First-principles data

Ag2BeSiTe4 (space group I-4)
functional: r²SCAN
G: 20 GPa
Young's modulus of elasticity: 53 GPa

Ba2ZnO3 (space group Pnma)
functional: HSE06
theoretical electronic band gap: 4.02 eV

monoclinic LiTcO4 (space group P2_1/c)
functional: r2SCAN+rVV10
cell volume per atom: 13.4 Å3/atom

rhombohedral LiC3O3N3H3Cl (space group R3m)
functional: r²SCAN
formation energy: -0.89 eV atom⁻¹

tetragonal YMg4Pd15(1 1 5) (space group P4/mmm)
functional: r²SCAN
surface energy per unit area: 1.36 J/m2

rhombohedral Li4LaP2 (space group R-3m)
functional: r²SCAN
net magnetic moment μ: 0.00 μB per atom

rhombohedral Sc3VO6 (space group R-3)
functional: r2SCAN+U
cell volume per atom: 11.5 Å3/atom

TiFeGe (space group P-62m)
functional: r²SCAN
maximum local magnetic moment: 2.29 Bohr magnetons
saturation magnetization: 0.00 T
magnitude of the spin polarisation P at the Fermi energy: 0.00 %
energy by which FM order is favored over the best competing order: -79 meV per magnetic atom